Computed values

Task: estimate the PET-OMAD-S+D3(BJ) (machine-learned potential) result for Ag3 Bi1 Se3 (R3c).
Answer: GH 7.54 GPa, VRH-averaged elastic modulus E 21.36 GPa, C11 51.98 GPa, C12 49.94 GPa, C13 31.94 GPa and C33 56.64 GPa